Simulation summary

Calculations on a Si atom (in C4H12N2Si; bonded to 2 N, and to 3 Rh of the surface) of reacted SiH2(NMe2)2 (split into C4H12N2Si (on Rh) and 2 × H (on Rh)) on clean (111) surface of rhodium (coverage 1.01 per nm²) with r²SCAN ΔSCF on r²SCAN+rVV10 geometries (remark: not checked against measurements; other products may be lower) yield a core-level Si 2p3/2 binding-energy shift (relative to Si bonded to 2 H and 2 N in gaseous SiH2(NMe2)2, after adding the adsorbate-free surface's work function) of -1.25 eV, an initial-state part of the Si 2p3/2 shift (relative to Si bonded to 2 H and 2 N in gaseous SiH2(NMe2)2, after adding the adsorbate-free surface's work function) of 1.81 eV and a final-state (screening) part of the Si 2p3/2 shift (relative to Si bonded to 2 H and 2 N in gaseous SiH2(NMe2)2, after adding the adsorbate-free surface's work function) of -3.06 eV.
Calculations on an O atom (bonded to 2 In and 1 Zn; 2.86 Å from the defect) at an O vacancy (charge +2; the missing O was bonded to 3 In and 1 Ga; nearest metals Ga at 2.1 Å, In at 2.4 Å, In at 2.4 Å, In at 2.6 Å and In at 3.1 Å) in reduced-density amorphous InGaZnO4 (ρ = 5.53 g cm⁻³) with r2SCAN (remark: such values missed their lab check; a learned potential made the glass) yield a quadrupole coupling C_Q of ¹⁷O of 6.56 MHz and a field-gradient asymmetry η of 0.34.
With scalar-relativistic ωB97M-V, we obtain for the isolated neutral Sc–Ga diatomic system (lowest electronic state found, classical scattering by the repulsive part of the potential, by centre-of-mass energy) (remark: not checked against measurements) a momentum-transfer cross section (at 100 eV) of 3.66 Å², a momentum-transfer cross section (at 300 eV) of 2.13 Å², a momentum-transfer cross section (at 1000 eV) of 1.07 Å² and a momentum-transfer cross section (at 3000 eV) of 0.545 Å².
With r2SCAN, we obtain for a Vac_Ga center in beta-Ga2O3 (in its lowest form at each charge) (remark: not checked against measurements) a lowest principal value of the elastic dipole (positive if it expands the crystal) (charge -3, Fermi level at the valence band top) of -5.5 eV, a middle principal value of the elastic dipole (positive if it expands the crystal) (charge -3, Fermi level at the valence band top) of 6.9 eV and a highest principal value of the elastic dipole (positive if it expands the crystal) (charge -3, Fermi level at the valence band top) of 10.3 eV.
Calculations on a Bi_Ti center in rutile TiO2 [P4_2/mnm] with G₀W₀@r²SCAN + r²SCAN relaxation energies (remark: spin-orbit coupling matters here, and is left out; the host's gap is unsure; not converged with the cell's size; not checked against measurements) yield a transition level above valence band (+1/-1) of 1.65 eV.
Calculations on the reaction CN* → C* + N* on Mo/N-terminated β-Mo2N(001) with rev-vdW-DF2 (remark: a lower path, on which other bonds change too, may exist) yield a C-N distance in the transition state (breaking bond) of 1.86 Å, a magnitude of the transition state's imaginary frequency (rigid slab) of 488 cm-1, a net Bader charge on the adsorbate in the transition state of -1.70 e and a zero-point correction to the forward barrier of -0.05 eV.
Calculations on the surface reaction Nb(CH3)3Cl2(ads) + SiI3(ads) → Nb(CH3)3Cl(ads) + SiClI3(ads) on Si-terminated NbSi2(10-12) with optB88-vdW//rev-vdW-DF2 (remark: the same calculation in rev-vdW-DF2 missed its lab check; only an estimate, as no saddle converged) yield an activation barrier from the separately adsorbed reactants of 1.24 eV.
With r²SCAN+rVV10, we obtain for a free-standing (210) film of 16 cation layers cut from rock salt (Fm-3m) MgO (2×1 cell, with 2 HF taken up on each face per 39 Å² cell) (remark: not checked against measurements) a mean cation Bader charge in cation layer 1 (counted from the surface, mean of both faces) of 1.68 e, a mean cation Bader charge in cation layer 2 (counted from the surface, mean of both faces) of 1.69 e, a mean cation Bader charge in cation layer 3 (counted from the surface, mean of both faces) of 1.67 e, a mean cation Bader charge in cation layer 4 (counted from the surface, mean of both faces) of 1.67 e, a mean cation Bader charge in cation layer 5 (counted from the surface, mean of both faces) of 1.67 e and a mean cation Bader charge in cation layer 6 (counted from the surface, mean of both faces) of 1.67 e.
With r2SCAN, we obtain for wurtzite GaN doped with 33.3% Lu on the cation sites ((0001) film at +3% biaxial strain, one quasi-random Ga32Lu16N48 cell) (remark: not checked against measurements) a static permittivity perpendicular to c (at fixed strain) of 11.50 and a static permittivity along c (at fixed strain) of 15.31.
Calculations on D022 TaPd3 [I4/mmm] with TASK (remark: not checked against measurements) yield a Fermi surface area summed over both spins of 20.5 Å⁻², a mean Fermi velocity of 6.78 ×10⁵ m/s and a density of states at the Fermi level of 0.311 states/(eV atom).
Calculations on a Cl atom (bonded to Al of the surface) of the adsorbed product of the step MoCl5 → MoCl4* + Cl* on bare α-Al2O3(0001) (coverage 0.73 per nm²) with r²SCAN ΔSCF on r²SCAN+rVV10 geometries (remark: not checked against measurements; the product may have lower forms) yield a core-level Cl 2p3/2 binding-energy shift (relative to Cl bonded to H in gaseous HCl) of -3.91 eV, an initial-state part of the Cl 2p3/2 shift (relative to Cl bonded to H in gaseous HCl) of -1.81 eV and a final-state (screening) part of the Cl 2p3/2 shift (relative to Cl bonded to H in gaseous HCl) of -2.10 eV.
With RPBE ΔSCF on r²SCAN+rVV10 geometries, we obtain for a C atom (in C6H18N3Ti; bonded to 3 H and N; one of 6 alike) of the adsorbed product of the step Ti(NMe2)4 → Ti(NMe2)3* + NMe2* on clean (110) surface of tungsten (coverage 0.88 per nm²) (remark: not checked against measurements; the product may have lower forms) a core-level C 1s binding-energy shift (relative to C bonded to 3 H and N in gaseous Ti(NMe2)4, after adding the adsorbate-free surface's work function) of -0.86 eV.